At the DFT (r2SCAN) level, intermetallic Y7Ni22 (space group Fm-3m) shows a volumetric mass density of 7.62 g/cm3, an energy relative to the most stable decomposition products of 46 meV atom⁻¹, an energy of cohesion of 4.82 eV/atom and an electronic density of states at the Fermi level N(E_F) of 0.54 per eV per atom.
According to rev-vdW-DF2, lanthanum indium selenide (La3In2Se5) (space group Cmmm) has a volumetric mass density of 6.00 g/cm3, an energy relative to the most stable decomposition products of 196 meV atom⁻¹ and an electronic density of states at the Fermi level N(E_F) of 0.47 per eV per atom.
According to r2SCAN+U, brannerite-type MnV2O6 (space group C2/m) has a volumetric mass density of 4.14 g/cm3 and an energy relative to the most stable decomposition products of -16 meV atom⁻¹.
According to DFT (r2SCAN), Pd6CuSn2 (space group P42/mnm) has a volumetric mass density of 11.12 g/cm3, an energy relative to the most stable decomposition products of 5 meV atom⁻¹, an energy of cohesion of 4.33 eV/atom and an electronic density of states at the Fermi level N(E_F) of 0.39 per eV per atom.
At the DFT (r2SCAN) level, 3R-AgAlO2 shows a volumetric mass density of 6.30 g/cm3, an energy relative to the most stable decomposition products of -59 meV atom⁻¹ and an energy of cohesion of 5.21 eV/atom.
According to r2SCAN+U, Y2CuO4 (space group Cmce) has a volumetric mass density of 5.77 g/cm3 and an energy relative to the most stable decomposition products of 23 meV atom⁻¹.
At the DFT (r2SCAN) level, cesium hafnium telluride (Cs2HfTe3) (space group Cmcm) shows a volumetric mass density of 5.03 g/cm3, an energy relative to the most stable decomposition products of -22 meV atom⁻¹ and an energy of cohesion of 3.68 eV/atom.
At the DFT (r2SCAN) level, SrNb2Se4 (space group Pbcm) shows a volumetric mass density of 5.80 g/cm3, an energy relative to the most stable decomposition products of 25 meV atom⁻¹ and an energy of cohesion of 4.93 eV/atom.
According to DFT (r2SCAN), hafnium niobium germanide (Hf2Nb3Ge4) (space group Pnma) has a volumetric mass density of 9.87 g/cm3, an energy relative to the most stable decomposition products of -50 meV atom⁻¹, an energy of cohesion of 5.98 eV/atom and an electronic density of states at the Fermi level N(E_F) of 0.40 per eV per atom.
According to rev-vdW-DF2, indium sulfide (InS) (space group P-6m2) has a volumetric mass density of 4.58 g/cm3 and an energy relative to the most stable decomposition products of 15 meV atom⁻¹. Experimentally, InS (Pnnm) has a density of 5.18 g/cm³.
According to r2SCAN+U, MgV2O4 (space group I41/a) has a volumetric mass density of 4.22 g/cm3 and an energy relative to the most stable decomposition products of -33 meV atom⁻¹. Experimentally, MgV2O4 (magnesiocoulsonite, Fd-3m) has a density of 4.31 g/cm³.
At the DFT (r2SCAN) level, hafnium tantalum nitride (HfTaN3) (space group R3c) shows a volumetric mass density of 11.09 g/cm3, an energy relative to the most stable decomposition products of 39 meV atom⁻¹ and an energy of cohesion of 7.25 eV/atom.